Simulation summary

Calculations on aqueous [WCl(OH)4(H2O)]⁻ (octahedral, triplet) with B3LYP-D4/C-PCM with 12 explicit outer waters yield a mean bond length from W to Cl of 2.545 Å, a mean bond length from W to hydroxide of 2.002 Å, a mean bond length from W to water of 2.234 Å, a number of hydrogen bonds donated to the outer waters of 6 and a number of hydrogen bonds accepted from the outer waters of 8.
Calculations on CH₃CH₂CH₂CH₃ on the θ-CuAl₂(101) surface terminated by Al and Cu with optB88-vdW//rev-vdW-DF2 (remark: the same calculation in rev-vdW-DF2 missed its lab check on binding energies) yield a harmonic free energy of adsorption at 10 Pa (200 °C) of 0.67 eV, a harmonic free energy of adsorption at 10 Pa (300 °C) of 0.89 eV and a harmonic free energy of adsorption at 10 Pa (400 °C) of 1.10 eV.
Calculations on an ordered monolayer of the alcohol C4H10O (R-OH → RO* + H*, R = butyl, H* on a surface anion) on adsorbate-free MgO(100) with BEEF-vdW on rev-vdW-DF2 geometries (remark: not checked against measurements; a small difference, which magnifies errors; at one density or more, protons moved, so the layer isn't quite the equation's product) yield a reaction energy per added molecule (on going from 3.25 to 3.79 per nm², negative if favourable) of -0.6 eV and a reaction energy per added molecule (on going from 3.79 to 4.55 per nm², negative if favourable) of -1.1 eV.
With rev-vdW-DF2, we obtain for the band of the wag of NH2 bonded to two Ir (the higher in wavenumber of 2 such; one mode per cell) at the reacting site after the step N2H4 → NH2* + NH2* (N2H4 dissociates at its N-N bond) on bare (111)-oriented Ir (1.0 nm² cell) (remark: not checked against measurements; the product may have lower forms) an infrared intensity (per cell, field normal to the surface) of 0.0 km/mol.